Simulation summary

Crystal	Case	Theory	Remark	Reaction enthalpy at 298 K [eV]
the reaction Cu(P(CH3)3)Cp(g) + 25/4 O2(g) → Cu(s) + P(CH3)3(g) + 5 CO2(g) + 5/2 H2O(g)	-	ωB97M-V with measured sublimation enthalpies	this method missed its lab check	-27.64
the reaction W(C6H6)2(g) → W(s) + 2 C6H6(g)	-	ωB97M-V with measured sublimation enthalpies	this method missed its lab check	-2.88
the reaction Ti(CH3)2Cp2(g) + SiH3CH3(g) → TiSi(s) + 16/7 CpH(g) + H2(g) + 11/7 CH4(g)	-	CCSD(T) with measured sublimation enthalpies and rev-vdW-DF2's formation energy of the solid	-	0.30
the reaction MoCp2Cl2(g) + 10/9 O3(g) → Mo(s) + 4/3 CpH(g) + 10/3 CO(g) + 2 HCl(g)	-	CCSD(T) with measured sublimation enthalpies	-	-5.76
reaction 2 Ni(PF3)4(g) + 3 Al(CH3)3(g) → Ni2Al3(s) + 8 PF3(g) + 9/2 C2H6(g)	-	ωB97M-V with measured sublimation enthalpies and rev-vdW-DF2's formation energy of the solid	this method missed its lab check	-2.94
the reaction 2 Co(iPr-amd)2(g) + SiCl4(g) → Co2Si(s) + 4 CH3CH(CH3)NC(CH3)NC(CH3)CH3(g) + 4 HCl(g)	iPr-amd: N,N'-diisopropylacetamidinate	ωB97M-V with measured sublimation enthalpies and rev-vdW-DF2's formation energy of the solid	this method missed its lab check	3.60
the reaction Ir(CH2CHCH2)(CO)3(g) + 19/4 O2(g) → Ir(s) + 6 CO2(g) + 2 H2(g) + 1/2 H2O(g)	-	ωB97M-V with measured sublimation enthalpies	this method missed its lab check	-21.44
reaction 3 Al(CH3CH(CH2)CH3)3(g) + Ni(CH2CHCH2)2(g) → NiAl(s) + 2 Al(CH3CH(CH2)CH3)2(CH2CHCH2)(g) + 5 CH3C(CH2)CH3(g) + 5/2 H2(g)	-	ωB97M-V with measured sublimation enthalpies and rev-vdW-DF2's formation energy of the solid	this method missed its lab check	0.70
reaction 7 AlH3(N(CH3)3)(g) + 4 Ti(CH3)Cl3(g) → Al3Ti(s) + 3 TiCl4(g) + 4 AlH2(CH3)(g) + 7 N(CH3)3(g) + 13/2 H2(g)	-	CCSD(T) with measured sublimation enthalpies and rev-vdW-DF2's formation energy of the solid	-	2.78
the reaction 1/2 [CoCl2]2(g) + 1/3 B2H6(g) → Co(s) + 2/3 BCl3(g) + H2(g)	-	ωB97M(2) with measured sublimation enthalpies	the same calculation in ωB97M-V missed its lab check	-1.10
the reaction NiCp(NO)(g) + 2 SiH3N(CH3)2(g) → NiSi2(s) + 2 CH3NCH2(g) + 3/2 C2H2(g) + HCN(g) + CO(g) + 9/2 H2(g)	-	CCSD(T) with measured sublimation enthalpies and rev-vdW-DF2's formation energy of the solid	-	3.36
reaction TiCpCl3(g) + 7/2 SiH4(g) → TiSi2(s) + CpH(g) + 3/2 SiCl2(g) + 13/2 H2(g)	-	ωB97M(2) with measured sublimation enthalpies and rev-vdW-DF2's formation energy of the solid	the same calculation in ωB97M-V missed its lab check	2.38
MoOCl4(g) + 7 SiHCl3(g) = MoSi2(s) + 4 SiCl4(g) + SiCl3OH(g) + 6 HCl(g)	-	ωB97M-V with measured sublimation enthalpies and rev-vdW-DF2's formation energy of the solid	this method missed its lab check	-2.14
the reaction TaH3Cp2(g) + 3 SiH2Cl2(g) → TaSi2(s) + SiCl2(g) + 5 C2H2(g) + 5/2 H2(g) + 4 HCl(g)	-	ωB97M(2) with measured sublimation enthalpies and rev-vdW-DF2's formation energy of the solid	the same calculation in ωB97M-V missed its lab check	13.97
reaction Ni(iPr-amd)2(g) + SiH3Cl(g) → NiSi(s) + 2 CH3CH(CH3)NCHCH3(g) + 4/3 CH3CCH(g) + 2 HCN(g) + 10/3 H2(g) + HCl(g)	iPr-amd: N,N'-diisopropylacetamidinate	ωB97M(2) with measured sublimation enthalpies and rev-vdW-DF2's formation energy of the solid	the same calculation in ωB97M-V missed its lab check	5.48
reaction Ru(acac)2(CO)2(g) + 2 SiH4(g) → Ru(s) + 2 SiH3OC(CH3)(CHC(CH3)(O))(g) + CHCOH(g) + 1/2 O2(g)	acac: acetylacetonate	ωB97M(2) with measured sublimation enthalpies	the same calculation in ωB97M-V missed its lab check	4.13
reaction Cu(hfac)2(g) + 2 Al(CH3CH(CH2)CH3)3(g) → CuAl2(s) + 3/2 CF3CHCHC(CF3)O(g) + 6 CH3C(CH2)CH3(g) + 5/2 CO(g) + H2(g) + 3 HF(g)	hfac: hexafluoroacetylacetonate	ωB97M-V with measured sublimation enthalpies and rev-vdW-DF2's formation energy of the solid	this method missed its lab check	3.54
reaction Pt(CH3)2(cod)(g) + 10 N2H4(g) → Pt(s) + 10 HCN(g) + 9 H2(g) + 10 NH3(g)	cod: 1,5-cyclooctadiene	CCSD(T) with measured sublimation enthalpies	-	-2.61
reaction 3/2 Al(C2H5)3(g) + IrCl(CO)3(g) → IrAl(s) + 1/2 Al(C2H5)Cl2(g) + 2 C2H4(g) + 2 C2H6(g) + 3 CO(g)	-	ωB97M-V with measured sublimation enthalpies and rev-vdW-DF2's formation energy of the solid	this method missed its lab check	-1.54
reaction Ni(CH2CHCH2)Cp(g) + 5 AlH3(N(CH3)3)(g) → NiAl3(s) + AlH2Cp(g) + AlH2(CH2CHCH2)(g) + 5 N(CH3)3(g) + 11/2 H2(g)	-	CCSD(T) with measured sublimation enthalpies and rev-vdW-DF2's formation energy of the solid	-	0.31
Rh(CH2CHCH2)(CO)2 + NH3 reaction Rh(CH2CHCH2)(CO)2(g) + 3 NH3(g) → Rh(s) + 3 HCN(g) + 2 CO(g) + 11/2 H2(g)	-	ωB97M-V with measured sublimation enthalpies	this method missed its lab check	5.31
reaction 1/2 [ScCl3]2(g) + 5/4 Si2H6(g) → ScSi(s) + 3/2 SiCl2(g) + 15/4 H2(g)	-	ωB97M(2) with measured sublimation enthalpies and rev-vdW-DF2's formation energy of the solid	the same calculation in ωB97M-V missed its lab check	2.97
reaction NiCp2(g) + 20 N2O(g) → Ni(s) + 10 CO2(g) + 5 H2(g) + 20 N2(g)	-	CCSD(T) with measured sublimation enthalpies	-	-61.38
reaction 5 MoO2Cl2(g) + 11/2 SiH3CH3(g) → Mo5Si3(s) + 5/2 SiCl4(g) + 11/2 CO(g) + 33/2 H2(g) + 9/4 O2(g)	-	ωB97M(2) with measured sublimation enthalpies and rev-vdW-DF2's formation energy of the solid	the same calculation in ωB97M-V missed its lab check	9.54
net deposition reaction 5 Ti(C6H6)2(gas) + 3 SiH4(gas) = Ti5Si3(solid) + 10 C6H6(gas) + 6 H2(gas)	-	CCSD(T) with measured sublimation enthalpies and rev-vdW-DF2's formation energy of the solid	-	-6.03
the reaction W(CH3)6(g) + Si2H6(g) → WSi2(s) + 3 H2(g) + 6 CH3(g)	-	CCSD(T) with measured sublimation enthalpies and rev-vdW-DF2's formation energy of the solid	-	4.57